Simulation summary

| Compound | System | Functional | Remark | Shortest H–H distance between the molecule and the surface [angstrom] | net molecular charge in the adsorbed state (Bader partitioning) [e] |
|---|---|---|---|---|---|
| methylated amorphous SiO2 (a model of SiOCH), with 2.8 Si-CH3 and 1.4 OH per nm², carrying the product of O-H* + Ru(cymene)(chd) → O-Ru(cymene)(chd·H)* | H2 adsorbed, 1.45 nm² cell | r2SCAN+rVV10 | one patch of a glass that a learned potential made; the slab may have a lower form | 2.38 | 0.00 |